DFT results

When Ru(C2H5)Cp(CO)2 adsorbed on Ru(0001) is calculated with rev-vdW-DF2, the shortest bond between an Ru atom of the adsorbate and an Ru atom of the surface is 2.81 angstrom, the shortest C–Ru bond length between adsorbate and surface is 2.07 angstrom, the shortest O–Ru bond length between adsorbate and surface is 2.13 angstrom, the longest ruthenium-carbon bond length in the adsorbate is 2.36 angstrom, the longest C-C bond length in the adsorbate is 1.51 angstrom and the longest carbon-oxygen bond length in the adsorbate is 1.26 angstrom.